* SnSi6Ge7 in R3m, #160, uniaxial strain ε = +2% along [0001]: DFT-PBEsol mean transverse strain ε_trans -0.333 %
* SrMg2Bi2 intermetallic in P-3m1, #164, uniaxial strain ε = -2.4% along [11-20]: DFT-PBEsol mean transverse strain ε_trans 0.653 %
* w-boron nitride in P63mc, #186, uniaxial strain ε = +3% along [11-20]: DFT-PBEsol mean transverse strain ε_trans -0.291 %
* Ti4VCN4 in R3m, #160, uniaxial strain ε = -1% along [0001]: DFT-PBE mean transverse strain ε_trans 0.252 %
* GeSb2Se2Te2 in R3m, #160, uniaxial strain ε = -1% along [11-20]: rev-vdW-DF2 mean transverse strain ε_trans 0.350 %
* Fe2SbTe in P-6m2, #187, uniaxial strain ε = +0.8% along [0001]: DFT-PBEsol mean transverse strain ε_trans -0.256 %
* ordered HgS0.5Se0.5 in P-4m2, #115, uniaxial strain ε = -0.5% along [001]: DFT-PBEsol mean transverse strain ε_trans 0.219 %
* Mn2AuZn intermetallic in P4/mmm, #123, uniaxial strain ε = +2.25% along [110]: DFT-PBE (remark: not the ground state) mean transverse strain ε_trans -0.776 %
* RuCo in P3m1, -0.8% uniaxial strain along [0001]: DFT-PBEsol mean transverse strain ε_trans 0.190 %
* Co2ZrSi2 in I4/mmm, -2.25% uniaxial strain along [110]: DFT-PBEsol mean transverse strain ε_trans 0.506 %
* ordered In1.5Al0.5O3 in R3, #146, uniaxial strain ε = -2.4% along [0001]: DFT-PBE mean transverse strain ε_trans 0.554 %
* copper niobium oxide CuNbO3 in R-3c, #167, uniaxial strain ε = -1.2% along [1-100]: DFT (LDA) mean transverse strain ε_trans 0.544 %